First-principles data

| compound | space group | case | method | remark | result |
|---|---|---|---|---|---|
| HfZrO4 | Pc | complex of W incorporated on the Hf sublattice and H at an interstitial site, polar orthorhombic phase, Hf and Zr in alternate (001) planes, charge -1, spin 1, about C1 symmetry, nucleus: O with 1 Hf at 2.03 Å and 2 Zr at 2.03 to 2.13 Å, 2.93 Å from the atom with the most spin | r2SCAN on HSE06 geometries | in a test radical the isotropic part was over 25% off the all-electron value | ¹⁷O Fermi contact term -6.30 MHz; ¹⁷O dipolar hyperfine coupling T (A∥ = a_iso + 2T) -0.79 MHz |
| m-ZrO2 | - | Te incorporated on the O sublattice, charge +1, spin 1/2, on the O site with 3 Zr at a mean 2.09 Å, about C1 symmetry, nucleus: O with 3 Zr at 2.05 to 2.18 Å, 3.24 Å from the atom with the most spin | PBEsol on HSE06 geometries | this charge is never the stable one | ¹⁷O Fermi contact term -4.42 MHz; ¹⁷O dipolar hyperfine coupling T (A∥ = a_iso + 2T) -2.48 MHz; electric quadrupole interaction constant eQV_zz/h of O-17 -0.69 MHz; Voronoi spin population of the atom 0.027 electrons |
| monoclinic HfO2 | P21/c | Al on Hf's site next to W on Hf's site, charge 0, spin 1/2, about C1 symmetry, nucleus: O with 1 W at 1.96 Å and 2 Hf at 2.13 to 2.17 Å, 1.96 Å from the atom with the most spin | PBEsol on HSE06 geometries | - | ¹⁷O Fermi contact term 1.92 MHz; ¹⁷O dipolar hyperfine coupling T (A∥ = a_iso + 2T) -6.99 MHz; electric quadrupole interaction constant eQV_zz/h of O-17 -3.27 MHz; Voronoi spin population of the atom 0.051 electrons |
| alpha-Al2O3 | R-3c | Se on O's site, charge +1, spin 1/2, about C2 symmetry, nucleus: O with 4 Al at 1.87 to 2.01 Å, 2.68 Å from the atom with the most spin, mean of 2 alike | r2SCAN on HSE06 geometries | this charge is never the stable one; in a test radical the isotropic part was over 25% off the all-electron value | ¹⁷O Fermi contact term -13.1 MHz; ¹⁷O dipolar hyperfine coupling T (A∥ = a_iso + 2T) -8.43 MHz |